First-principles data

With DFT (PBEsol), we obtain for Mo3Mn3B4 (#38) a largest spin polarisation along any direction of a current that phonons alone scatter of 0.00 %, a size of the mean spin polarisation of a current that phonons alone scatter of 0.00 % and a phonon-limited resistivity at 300 K along the best direction of 50.36 μΩ cm.
With DFT (PBEsol), we obtain for ErMnAl (#74) a largest spin polarisation along any direction of a current that phonons alone scatter of 22 %, a size of the mean spin polarisation of a current that phonons alone scatter of 0.00 % and a phonon-limited resistivity at 300 K along the best direction of 49.96 μΩ cm.
With DFT (PBEsol), we obtain for BaMn2Ge2 (#139) a largest spin polarisation along any direction of a current that phonons alone scatter of 0.00 %, a size of the mean spin polarisation of a current that phonons alone scatter of 0.00 % and a phonon-limited resistivity at 300 K along the best direction of 72.20 μΩ cm.